Within r²SCAN+U+rVV10, from the elastic constants, orthorhombic AlGaNiO₄ [Imma] is found to have a longitudinal sound speed of a polycrystal of 8.18 km/s, a shear sound speed of a polycrystal of 4.40 km/s and a Debye temperature from the elastic constants of 684 K.

KZnCrO4F [Pna21] was studied in r²SCAN, from the elastic constants, where its longitudinal sound speed of a polycrystal equals 4.88 km/s, its shear sound speed of a polycrystal equals 2.74 km/s and its Debye temperature from the elastic constants equals 365 K.

tetragonal PtPdNd₂O₅ [P4₁] was studied in r²SCAN, from the elastic constants, where its longitudinal sound speed of a polycrystal equals 5.11 km/s, its shear sound speed of a polycrystal equals 2.59 km/s and its Debye temperature from the elastic constants equals 360 K.

Experimentally, CaO (Fm-3m) has a longitudinal speed of sound of 8.211 km/s (rock salt, single crystal, 298 K, Hill average from single-crystal constants, ultrasonic pulse), a transverse speed of sound of 4.928 km/s (rock salt, 298 K, Hill average of single-crystal constants, pulse ultrasonics) and a Debye temperature of 654 K (lime, polycrystal, 298 K, from elastic constants, 98% dense). CaO was studied in r²SCAN, from the elastic constants, where its longitudinal sound speed of a polycrystal equals 8.19 km/s, its shear sound speed of a polycrystal equals 4.93 km/s and its Debye temperature from the elastic constants equals 677 K.

Within r²SCAN, from the elastic constants, monoclinic Al₃GaO₆ [Cm] is found to have a longitudinal sound speed of a polycrystal of 8.89 km/s, a shear sound speed of a polycrystal of 4.92 km/s and a Debye temperature from the elastic constants of 758 K.

tetragonal BiAsO₄ [I4₁/amd] was studied in r²SCAN, from the elastic constants, where its longitudinal sound speed of a polycrystal equals 5.01 km/s, its shear sound speed of a polycrystal equals 2.30 km/s and its Debye temperature from the elastic constants equals 304 K.

Zn2InPS2 [Cmc21] was studied in r²SCAN+rVV10, from the elastic constants, where its longitudinal sound speed of a polycrystal equals 5.18 km/s, its shear sound speed of a polycrystal equals 2.74 km/s and its Debye temperature from the elastic constants equals 327 K.

Within r²SCAN, from the elastic constants, Ir2Pt3P10 [P21/c] is found to have a longitudinal sound speed of a polycrystal of 6.44 km/s, a shear sound speed of a polycrystal of 3.87 km/s and a Debye temperature from the elastic constants of 509 K.

triclinic Ga₂Sc₂Sr₃BaO₁₀ [P1] was studied in r²SCAN, from the elastic constants, where its longitudinal sound speed of a polycrystal equals 6.31 km/s, its shear sound speed of a polycrystal equals 3.49 km/s and its Debye temperature from the elastic constants equals 474 K.

Within r²SCAN, from the elastic constants, rhombohedral TaCsO₃ [R-3] is found to have a longitudinal sound speed of a polycrystal of 3.80 km/s, a shear sound speed of a polycrystal of 2.15 km/s and a Debye temperature from the elastic constants of 251 K.

monoclinic Li₆C₃Cl₂ [P2₁/c] was studied in r²SCAN, from the elastic constants, where its longitudinal sound speed of a polycrystal equals 6.51 km/s, its shear sound speed of a polycrystal equals 3.65 km/s and its Debye temperature from the elastic constants equals 510 K.

As measured, TiO2 (rutile, P42/mnm) has a longitudinal speed of sound of 9.262 km/s (single crystal, 298 K, Hill average from single-crystal constants, ultrasonic pulse), a transverse speed of sound of 5.04 km/s and a Debye temperature of 758 K. monoclinic TiO₂ [C2/m] was studied in r²SCAN, from the elastic constants, where its longitudinal sound speed of a polycrystal equals 6.30 km/s, its shear sound speed of a polycrystal equals 3.44 km/s and its Debye temperature from the elastic constants equals 433 K.

monoclinic V₃Tl₅O₁₂ [C2/c] was studied in r²SCAN+U, from the elastic constants, where its longitudinal sound speed of a polycrystal equals 3.75 km/s, its shear sound speed of a polycrystal equals 1.92 km/s and its Debye temperature from the elastic constants equals 254 K.

Within r²SCAN+rVV10, from the elastic constants, Cd2In6Sn2AsP9 [P2] is found to have a longitudinal sound speed of a polycrystal of 4.78 km/s, a shear sound speed of a polycrystal of 2.57 km/s and a Debye temperature from the elastic constants of 287 K.

Within r²SCAN, from the elastic constants, tetragonal PbPdTi [P-4m2] is found to have a longitudinal sound speed of a polycrystal of 4.12 km/s, a shear sound speed of a polycrystal of 1.93 km/s and a Debye temperature from the elastic constants of 235 K.

orthorhombic V₃Ir₂CrO₁₂ [Imm2] was studied in r²SCAN+U, from the elastic constants, where its longitudinal sound speed of a polycrystal equals 5.54 km/s, its shear sound speed of a polycrystal equals 3.03 km/s and its Debye temperature from the elastic constants equals 436 K.